r2SCAN+U predicts that Cs3CrF7 (Pbam) has a hole effective mass along the b axis of 2.2 m0, a hole eff. mass (a direction) of 2.4 m0 and a hole mass parallel to the c-axis of 42 m0.
r2SCAN+rVV10 gives ZrSeS (P3m1, No. 156) an effective mass of holes in the a–b plane of 0.58 m0 and a hole mass parallel to the c-axis of 0.60 m0.
r²SCAN gives Ca2AlRuO6 (C2/m) a hole effective mass along a direction 21° from [101] of 4.8 m0, a hole effective mass along a direction 14° from [10−1] of 5.8 m0 and a hole effective mass along the b axis of 7.8 m0.
r²SCAN predicts that Ca2NAt (R-3m, No. 166) has an effective mass of holes in the a–b plane of 0.52 m0 and a hole mass parallel to the c-axis of 1.5 m0.
r2SCAN+rVV10 predicts that Ca2TeBr2 (P-3m1, No. 164) has an effective mass of holes in the a–b plane of 0.73 m0.
r²SCAN gives FeON (I4/mmm, No. 139) an effective mass of holes in the a–b plane of 1.7 m0 and a hole mass parallel to the c-axis of 23 m0.
r2SCAN+rVV10 predicts that CdB3O3(OH)5·H2O (P-1, No. 2) has a hole effective mass m_h* at 3° from [010] of 10 m0, a hole effective mass along a direction 11° from [10−1] of 19 m0 and a hole effective mass along a direction 27° from [101] of 44 m0.
r2SCAN+U+rVV10 predicts that RaFeCl4 (I4122, No. 98) has a hole mass parallel to the c-axis of 9.3 m0.
r²SCAN predicts that Na2CaAsF (P4/mmm, No. 123) has an effective mass of holes in the a–b plane of 0.32 m0 and a hole mass parallel to the c-axis of 8.0 m0.
r2SCAN+rVV10 predicts that C15H15ClN4O4 (P-1, No. 2) has an effective hole mass along a direction 25° from the a axis of 14 m0 and a hole effective mass along a direction 16° from [10−1] of 18 m0.
r2SCAN+rVV10 gives Cs4PtAs2 (R-3m, No. 166) an effective mass of holes in the a–b plane of 5.4 m0 and a hole mass parallel to the c-axis of 3.2 m0.
r²SCAN gives Li2Tl(CO3)(PO4) (P21/m, No. 11) an effective hole mass along a direction 2° from the a axis of 4.8 m0 and a valence-band hole effective mass at an angle of 2° to the reciprocal axis c* of 22 m0.
r²SCAN predicts that KMgBe2F8 (P-1, No. 2) has a hole effective mass at 3 degrees from the crystallographic c direction of 3.2 m0 and a hole effective mass along a direction 12° from [1−10] of 20 m0.
r2SCAN+U+rVV10 predicts that Pb2VBr6 (R-3, No. 148) has an effective mass of holes in the a–b plane of 5.1 m0.
r²SCAN predicts that SrOsTeO6 (P312) has an effective mass of holes in the a–b plane of 1.4 m0.
r2SCAN+rVV10 gives NbOIBrCl (C2, No. 5) a hole effective mass along the b axis of 1.1 m0 and a valence-band hole effective mass at an angle of 19° to the reciprocal axis c* of 39 m0.
r2SCAN+U gives tavorite LiFe(PO4)(OH) a hole effective mass at 17° from the normal to the bc plane of 3.0 m0, a hole effective mass at 21 degrees from the crystallographic c direction of 8.9 m0 and a hole effective mass m_h* at 16° from [010] of 17 m0.
r²SCAN gives Na2CaBiH (P4/mmm, No. 123) an effective mass of holes in the a–b plane of 0.56 m0 and a hole mass parallel to the c-axis of 0.26 m0.
r2SCAN+rVV10 predicts that Rb2ReCl4F2 (C2/m, No. 12) has a hole eff. mass (a direction) of 3.4 m0 and a hole effective mass along the b axis of 8.8 m0.
r2SCAN+rVV10 gives C2H4Cl2 (Pnma, No. 62) a hole eff. mass (a direction) of 2.6 m0, a hole effective mass along the b axis of 4.1 m0 and a hole mass parallel to the c-axis of 11 m0.
r²SCAN gives Sr2LaTa3O11 (Immm, No. 71) a hole effective mass along the b axis of 1.2 m0, a hole mass parallel to the c-axis of 2.2 m0 and a hole eff. mass (a direction) of 20 m0.
r²SCAN gives AgRhS2 (P63/mmc, No. 194) an effective mass of holes in the a–b plane of 2.3 m0 and a hole mass parallel to the c-axis of 0.73 m0.
r2SCAN+rVV10 gives Na2PuBr5 (Cmcm) a hole eff. mass (a direction) of 27 m0.
r²SCAN gives In2W3O12 (Pbcn) a hole effective mass along the b axis of 7.5 m0, a hole mass parallel to the c-axis of 9.2 m0 and a hole eff. mass (a direction) of 11 m0.
r2SCAN+U gives Ag2MgMnCl6 (R3, No. 146) an effective mass of holes in the a–b plane of 3.9 m0 and a hole mass parallel to the c-axis of 7.3 m0.
r2SCAN+U gives BaMoF5 (C2/c, No. 15) a hole eff. mass (a direction) of 44 m0.
r²SCAN gives CdThMo3O12 (P63/m, No. 176) an effective mass of holes in the a–b plane of 32 m0 and a hole mass parallel to the c-axis of 7.4 m0.
r2SCAN+rVV10 gives Na2LiTaS4 (P-42m) an effective mass of holes in the a–b plane of 7.5 m0 and a hole mass parallel to the c-axis of 2.0 m0.
r2SCAN+U predicts that NaUO2(CO3) (Pmn21, No. 31) has a hole eff. mass (a direction) of 31 m0 and a hole effective mass along the b axis of 41 m0.
r2SCAN+rVV10 predicts that C10H20I2N2O2Si2 (P21/c) has an effective hole mass along a direction 5° from the a axis of 46 m0.
r2SCAN+rVV10 predicts that Pb2SBr2 (Cmcm, No. 63) has a hole mass parallel to the c-axis of 0.44 m0, a hole effective mass along the b axis of 2.5 m0 and a hole eff. mass (a direction) of 4.5 m0.
r2SCAN+rVV10 predicts that Tl2SmTbS4 (P2/m) has a hole effective mass perpendicular to the ab plane of 0.21 m0, a hole effective mass along the b axis of 0.55 m0 and a hole eff. mass (a direction) of 0.55 m0.